r²SCAN run on monoclinic Hf₂Zr₂Zn₂In₅ (space group Pm) finished: mean atomic volume = 20.6 Å³ per atom
PBEsol run on tetragonal Fe₃CoAl₄ (space group P4/mmm) finished: near-Fermi-level density of states (DOS, window half-width ≈ 0.4 eV) = 0.947 states/eV per atom, highest spin moment of any atom = 0.740 μ_B
r²SCAN run on MnRh2Ga (space group Fm-3m), Ni substituting for Mn, 12.5% Ni finished: near-Fermi-level density of states (DOS, window half-width ≈ 0.4 eV) = 0.530 states/eV per atom, spin polarisation in the vicinity of the Fermi level = 53.33 %, total magnetization of the cell = 33.12 μ_B, highest spin moment of any atom = 3.870 μ_B
HSE06 run on tetragonal HfTaSi(1 0 0) surface (space group P4/nmm), 11.3 Å thick film finished: near-Fermi-level density of states (DOS, window half-width ≈ 0.2 eV) = 0.490 states/eV per atom
MS2 run on triclinic MnSb₂S₄ (space group P1̄), P substituting for S (site 4 of 4), 1-in-16 replacement (remark: not the ground state) finished: total magnetization of the cell = 19 μ_B, highest spin moment of any atom = 4.344 μ_B
r2SCAN+rVV10 run on trigonal Ni₃AuInBi (space group P3m1), Pb substituting for In, 1-in-6 replacement finished: near-Fermi-level density of states (DOS, window half-width ≈ 0.4 eV) = 0.519 states/eV per atom
HSE06 run on hexagonal Ca₃BPO₃ (space group P6₃/mmc), neutral native P interstitial, 48 atoms/cell finished: theoretical maximum gap around the Fermi energy = 1.598 eV, theoretical E_gap (HOMO-LUMO) = 1.030 eV, total magnetization of the cell = 1 μ_B, highest spin moment of any atom = 0.170 μ_B
r²SCAN run on tetragonal Ca₂MgAu₃Al₄ (space group P4̄m2), neutral H in an interstitial position, 30 atoms/cell finished: maximum displacement of a host atom from its unrelaxed position = 0.077 Å
HISS run on cubic WMn₂Si(1 1 0) surface (space group Fm3̄m), 4.1 Å thick film finished: near-Fermi-level density of states (DOS, window half-width ≈ 0.2 eV) = 0.368 states/eV per atom, spin polarisation in the vicinity of the Fermi level = 14.28 %, highest spin moment of any atom = 3.635 μ_B
HSE06 run on Hf3ZrRh2 (space group P4mm), Ta substituting for Hf (next to 5 Hf, 4 Rh and 4 Zr), 1 in 12 finished: substitution energy E_sub = 0.39 eV
HSE06 run on monoclinic Mg₃Al₂GeO₈ (space group Cm), neutral O vacancy (site 3 of 8), 28 atoms/cell finished: theoretical maximum gap around the Fermi energy = 4.135 eV, theoretical E_gap (HOMO-LUMO) = 4.135 eV
PBEsol+DMFT run on Sr3Ta2TiO9 (space group P-3m1), neutral Sr vacancy (site 1 of 2), 45-atom cell finished: long-time d-shell moment in the paramagnet (maximum over sites) = 0.315 μ_B, largest unscreened (instantaneous) d-shell local moment = 1.330 μ_B